Computed values

Compound & Space group & System & Functional & Remark & Result \\
\hline
amorphous Ga-Zn-O with Ga:Zn = 5:1 & - & O atom (neighbours Ga at 1.87 Å (which has 5 O), Ga at 1.89 Å (6 O), Ga at 1.99 Å (4 O); 3.58 Å from the defect) at interstitial H (charge -1; as H on metal; nearest metals Ga at 1.6 Å, Zn at 2.0 Å, Ga at 3.1 Å, Zn at 3.1 Å and Zn at 3.2 Å) & HSE06 on r2SCAN geometries & such values missed their lab check; a learned potential made the glass; usually not the lowest form at this charge; includes a lasting rearrangement of the glass & quadrupole coupling C_Q of ¹⁷O 4.27 MHz; field-gradient asymmetry η 0.59 \\
(V_O + 2H) defect near the interface of HfO₂ with the GaN(0001) substrate & - & 0.8 Å into the amorphous HfO2 from interface 1, the Ga face, (0001), of GaN against HfO2 & TASK & one site in one model; one charge is only metastable; the passivant doesn't stay bonded at the defect; includes a wider rearrangement of the stack; the same calculation in HSE06 missed its lab check & transition level above valence band of GaN (+1/0) -0.03 eV \\
amorphous In-Zn oxide (In:Zn = 2:1) & - & In atom (bonded to 6 O at 2.12 to 2.26 Å), defect-free, quenched sample 4 & DFT (r2SCAN) & such values missed their lab check, which had only other elements; a learned potential made the glass & quadrupole coupling C_Q of ¹¹⁵In 125 MHz; field-gradient asymmetry η 0.33 \\
α-phase Ga₂O₃ (space group R-3c) with 3.12% of the Ga atoms replaced by Mo (1.3×10²¹ cm⁻³) & - & periodic array of neutral dopants, at the undoped r2SCAN lattice, site symmetry 3 & DFT (r2SCAN) & not checked against measurements & mean nearest-neighbor distance of Mo 2.086 Å; shortest nearest-neighbor distance of Mo 2.062 Å; longest nearest-neighbor distance of Mo 2.110 Å; displacement of Mo from the lattice site 0.05 Å; magnetic moment per dopant 3 μB; mean nearest-neighbor distance of the replaced atom in the undoped host 1.999 Å \\
alpha-quartz SiO2 & P3221 & Ga on Si's site next to interstitial Li, charge -1, spin 1/2, about C1 symmetry, nucleus: Si with 4 O at 1.58 to 1.64 Å, 3.39 Å from the atom with the most spin & PBEsol on HSE06 geometries & this charge is never the stable one & net spin on the atom (in its Voronoi cell) 0.004 electrons \\
W self-diffusion along the Σ9 (221)[1-10] symmetric tilt grain boundary in bcc W & - & - & DFT (r2SCAN) & this method missed its lab check & formation energy of the W vacancy 0.80 eV \\
Ir & Fm-3m & cleavage through a sheet of Ag on Ir sites in the (111) plane, 3.91 Ag per nm² or 1 per 4 primitive cells of the plane, neutral cell, cut between atomic planes 2.22 Å apart & RPBE on rescaled r2SCAN geometries & the same calculation in r2SCAN missed its lab check & change in the relaxed work of separation per Ag atom (its segregation energy from the crystal to the new surface, negative if it embrittles) -1.22 eV; relative change in the relaxed work of separation (from the pure crystal's) -18.0 % \\
nickel monosilicide & Pnma, no. 62 & lanthanum-for-nickel substitution, rich limits set by the pure elements or spontaneous vacancies, ignoring other compounds & RPBE on r2SCAN geometries & not checked against measurements & solution energy (Ni-rich, La from bulk La) 4.31 eV; solution energy (Si-rich, La from bulk La) 3.39 eV \\
bare Ni(111) & - & surface Ni atom (bonded to 9 Ni, and to Mo of the adsorbate; 0.2 Å below the adsorbate-free surface's top heavy atom) beside the adsorbed product of the step MoCl5 → MoCl4* + Cl*, coverage 1.20 per nm² & r2SCAN on r2SCAN+rVV10 geometries & the product may have lower forms & Bader charge of Ni (ground state) -0.19 e; Bader charge of Ni (with the core hole, counting its charge) 0.01 e; local spin moment of Ni (ground state) 0.51 μB; local spin moment of Ni (with the core hole) 0.05 μB \\
beta-Ga2O3 & C2/m & Ca on Ga's site next to a vacancy of O, charge 0, spin 1/2, on the O site with 3 Ga at a mean 1.91 Å and the Ga site with 6 O at a mean 2.00 Å, about C1 symmetry & r2SCAN on HSE06 geometries & this charge is never the stable one & net spin on all the Ca atoms 0.09 electrons; net spin on all the Ga atoms 0.57 electrons; net spin on all the O atoms 0.35 electrons \\
amorphous In-Ga-Zn oxide (In:Ga:Zn = 2:3:1) & - & O atom (bonded to 2 In, 1 Ga and 1 Zn; 3.67 Å from the defect) at interstitial H (charge +1; as a hydroxyl; nearest metals Ga at 2.4 Å, Ga at 2.6 Å, In at 2.7 Å, Ga at 2.8 Å and Ga at 3.0 Å) & DFT (r2SCAN) & not checked against measurements; a learned potential made the glass; without the cell's charged background, about 0.2 eV higher per unit of positive charge; with the core hole its sign may differ & initial-state O 1s binding-energy shift (relative to its element's mean in the defect-free film) -0.17 eV; initial-state O 1s binding-energy shift (relative to the same atom without the defect) -0.01 eV \\
gas-phase protolysis TaH2Cp2(OH) + H2O → TaHCp2(OH)2 + H2 & - & - & ωB97X-D3(BJ) & - & reaction entropy at 298 K and 1 bar -31.0 J/(mol K); zero-point contribution to the reaction enthalpy -10.2 kJ/mol \\